Calculated properties

α-cristobalite SiO2(101) with 4.9 single Si-OH groups per nm², reaction Hf-O-H* + SiH(NMe2)3 → Hf-O-SiH(NMe2)2* + HNMe2 (next cycle's ligand exchange; following O-H* + HfCl4 → O-HfCl3* + HCl and then O-HfCl3* + H2O → O-HfCl2(OH)* + HCl and then O-HfCl2(OH)* + H2O → O-HfCl(OH)2* + HCl and then O-HfCl(OH)2* + H2O → O-Hf(OH)3* + HCl; the grafted Hf is bonded to one O and one OH of the surface), periodic surface cell, 1.63 nm²; RPBE//r²SCAN+rVV10 (remark: r2SCAN+rVV10 missed its lab check on barriers); ΔE‡ (largest minimum-to-saddle-point energy rise): 0.66 eV; reverse activation barrier, largest minimum-to-saddle rise: 1.19 eV
(0001) face of β-Si3N4 bearing 6.0 NH2 and 6.0 NH per 100 Å², reaction N-H* + Sn(tBu)(NMe2)3 → N-Sn(tBu)(NMe2)2* + HNMe2 (first ligand exchange), slab area 1.50 nm² per cell; RPBE//r²SCAN+rVV10 (remark: r2SCAN+rVV10 missed its lab check on barriers); reaction barrier with respect to the adsorbed initial state: 1.98 eV; ΔE‡ relative to separated reactants: 2.41 eV; reverse activation energy relative to the adsorbed products: 0.03 eV
clean Ge(001)-(2×1), reaction H2Se(g) → SeH* + H* (dissociative adsorption) at neighbouring atoms of two dimers in one row (bare Ge and bare Ge), periodic surface cell, 2.56 nm²; r²SCAN+rVV10 (remark: this method missed its lab check on barriers); energy barrier measured from the adsorbed state: 0.07 eV; apparent activation energy (TS relative to the separated reactants): -0.80 eV; E_a,rev: 0.92 eV
bare Si(100), with buckled dimers (p(2×2)), reaction ZrCp(NMe2)3 → Zr(C5H5)(NMe2)2* + NMe2* (dissociative adsorption), 1.18 nm² cell; rev-vdW-DF2//r²SCAN+rVV10 (remark: r2SCAN+rVV10 missed its lab check on barriers; crowded by its periodic images); reaction barrier with respect to the adsorbed initial state: 0.46 eV; ΔE‡ relative to separated reactants: -2.85 eV; E_a,rev: 0.78 eV
C(100)-(2×1):H diamond with one H per dimer C, etch step (*C)2(*CH)CH + HF(g) → (*C)(*CH)CHF + *CH (HF breaking the C-C back bond), supercell cross-section 1.01 nm²; HSE06-D3(BJ)//r²SCAN+rVV10 with a CCSD(T) cluster correction (remark: r2SCAN+rVV10 missed its lab check on barriers); activation energy E_a with respect to the adsorbed reactant state: 4.87 eV; E(TS) − E(separated reactants): 4.79 eV; E_a,rev: 1.28 eV; overall activation barrier ΔE‡ (largest uphill difference between any state and a subsequent one): 4.87 eV
amorphous HfO2 with 6.7 F/nm², ligand transfer F* + CCl4 → Cl* + CFCl3, which hands Cl to a top Hf atom (originally bonded to 5 F and 1 O), 1.19 nm^2 surface supercell; RPBE//r²SCAN+rVV10 (remark: r2SCAN+rVV10 missed its lab check on barriers; its electronic state is in doubt; one patch of a glass that a learned potential made; the barrier may be largely the molecule's release from another site; the saddle may be that of another motion; the surface is metastable, as it has a lower form); energy barrier from the adsorbed state: 1.02 eV; energy of the transition state relative to the isolated reactants: 1.39 eV; reverse activation energy from the adsorbed products: 0.89 eV; E_a,overall (largest rise from any state to a later one, incl. desorption): 1.39 eV
clean AlN(10-10) surface, etch step SF6(g) → 3 F (each on 1 Al) + SF3 (on 1 N) (SF6 breaking its S-F bond), supercell cross-section 0.93 nm²; rev-vdW-DF2//r²SCAN+rVV10 (remark: not checked against measurements; a spin crossing wasn't calculated); activation energy E_a with respect to the adsorbed reactant state: -0.05 eV; E(TS) − E(separated reactants): -0.36 eV; E_a,rev: 5.25 eV; overall activation barrier ΔE‡ (largest uphill difference between any state and a subsequent one): 0.00 eV
α-Al2O3(0001) hydroxylated to 5.1 terminal OH/nm² and 5.1 bridging OH/nm², reaction O-H* + ZrCl4 → O-ZrCl3* + HCl (first ligand exchange), slab area 1.37 nm² per cell; r²SCAN+rVV10 (remark: this method missed its lab check on barriers; other bonds change too); reaction barrier with respect to the adsorbed initial state: 1.10 eV; overall ΔE‡ including the desorption step (greatest rise from any state to any that follows it): 1.30 eV
bare Nb(110) surface, reaction NH3 → NH2* + H* (dissociative adsorption), periodic surface cell, 1.23 nm²; r²SCAN+rVV10 (remark: this method missed its lab check on barriers); energy barrier measured from the adsorbed state: 0.56 eV; apparent activation energy (TS relative to the separated reactants): -0.54 eV; E_a,rev: 2.04 eV
Si0.5Ge0.5(100)-(2×1) with one H per dimer atom, etch step (*Si)2(*SiH)GeF + HF(g) → (*Si)2GeF2 + *SiH2 (HF breaking the Ge-Si dimer bond), site with one Ge atom initially bonded to one F (1.76 Å) and three Si (2.40, 2.41, 2.45 Å), 1.22 nm² surface cell; RPBE//r²SCAN+rVV10 (remark: r2SCAN+rVV10 missed its lab check on barriers; one random arrangement of the alloy); energy barrier from the adsorbed state: 1.57 eV
bare WO3(001) slab of the monoclinic polymorph, reaction H2 → H* + H* (dissociative adsorption), periodic surface cell, 1.08 nm²; ωB97M-V//r²SCAN+rVV10 (remark: r2SCAN+rVV10 missed its lab check on barriers); energy barrier measured from the adsorbed state: 1.25 eV; apparent activation energy (TS relative to the separated reactants): 1.06 eV; E_a,rev: 0.15 eV; E_a,overall (largest energy increase from any state to a later one): 1.25 eV
α-AlF3(11-20) slab, ligand transfer F* + SiCl2(CH3)2 → Cl* + SiFCl(CH3)2, which hands Cl to a top Al atom (originally bonded to 5 F), 1.39 nm^2 surface supercell; ωB97M-V//r²SCAN+rVV10 (remark: r2SCAN+rVV10 missed its lab check on barriers); energy barrier from the adsorbed state: 0.54 eV; energy of the transition state relative to the isolated reactants: -0.61 eV; reverse activation energy from the adsorbed products: 0.52 eV
clean InAs(110) surface, etch step CHF3(g) → CHF2 (on 1 As) + F (on 1 In) (CHF3 breaking its C-F bond), supercell cross-section 1.57 nm²; RPBE//r²SCAN+rVV10 (remark: not checked against measurements); activation energy E_a with respect to the adsorbed reactant state: 1.51 eV; E(TS) − E(separated reactants): 1.62 eV; E_a,rev: 1.59 eV; overall activation barrier ΔE‡ (largest uphill difference between any state and a subsequent one): 1.62 eV